First-principles data

r²SCAN predicts that MoMnF₅ (space group C2/c, #15) has an average volume per atom of 14.3 A^3/atom.